Within r²SCAN, cubic perovskite BaMoO3 (Pm-3m) (+1% uniaxial strain along [001]) is found to have a DOS near E_F (about ±0.2 eV) of 0.385 states/eV per atom, a strain energy per atom of 0.464 meV atom⁻¹ and a uniaxial stress σ (positive in tension) of 1.524 GPa.
Within rMS-RPBEl, TiNbC2 (P-6m2) is found to have a DOS near E_F (about ±0.2 eV) of 0.285 states/eV per atom and a mean carrier speed at the Fermi energy of 5.993 10⁵ m/s.